First-principles data

PBEsol on HSE06 geometries predicts that a scandium–tin defect pair (Sc_{Hf}–Sn_{Hf}) in baddeleyite-type hafnium oxide (charge 0, spin 1/2, about C1 symmetry, nucleus: O with 3 Hf at 2.04 to 2.19 Å, 2.69 Å from the atom with the most spin) (remark: the sign means little, as η is near 1) has a quadrupole coupling eQVzz/h of ¹⁷O of -1.40 MHz.